Calculated properties

crystal & system & method & remark & result \\
\hline
unfunctionalized RuAl(110) & ordered monolayer of the alkyne C10H18 (R-C≡CH → RCC* + ½ H2, R = octyl), 3.19 molecules/nm², 2 per cell & rev-vdW-DF2 & this kind of calculation missed its lab check; r2SCAN+rVV10's magnetism here may be an artefact; such changes were mostly too negative & work function change upon coating -1.06 eV \\
non-crystalline In–Ga–Zn oxide with [In]:[Ga]:[Zn] = 2:1:1 & Ga atom (bonded to 4 O; 3.04 Å from the defect) at an O vacancy with one H 2.3 Å away (charge -1; as H on metal; the missing O was bonded to 1 In and 2 Ga; the metals nearest to the vacant site are Ga at 1.7 Å, In at 1.7 Å, Ga at 2.2 Å, Zn at 3.2 Å and In at 3.2 Å) & DFT-r2SCAN & not checked against measurements; a learned potential made the glass; it may ionize in a larger cell; metals trap two of the electrons, and in HSE06 such forms are almost never as stable as charge +1; without the cell's charged background, about 0.2 eV higher per unit of positive charge; with the core hole its sign may differ & initial-state Ga 1s binding energy relative to the average for gallium in the defect-free film 0.20 eV; change in the atom's initial-state Ga 1s binding energy on introducing the defect 0.15 eV \\